Simulation summary

| crystal | case | functional | remark | result |
|---|---|---|---|---|
| amorphous Ga-Zn-O with Ga:Zn = 2:1 | Ga atom (bonded to 4 O; 2.40 Å from the defect) at an O vacancy (charge +2; the missing O was bonded to 2 Ga and 1 Zn; nearest metals Ga at 1.8 Å, Zn at 2.3 Å, Ga at 2.4 Å, Ga at 3.1 Å and Ga at 3.1 Å) | DFT (r2SCAN) | such values missed their lab check; a learned potential made the glass | quadrupole coupling C_Q of ⁷¹Ga 23.9 MHz; field-gradient asymmetry η 0.12 |
| amorphous Ga-Zn oxide (Ga:Zn = 5:1) | Ga atom (bonded to 5 O; 3.47 Å from the defect) at an O vacancy with one H 2.9 Å away (charge -1; as H on metal; the missing O was bonded to 3 Ga; the metals nearest to the vacant site are Ga at 1.5 Å, Ga at 1.6 Å, Ga at 2.1 Å, Ga at 3.1 Å and Ga at 3.5 Å) | LAK on r²SCAN geometries | such values missed their lab check; a learned potential made the glass; metals trap two of the electrons | quadrupole coupling C_Q of ⁷¹Ga 21.6 MHz |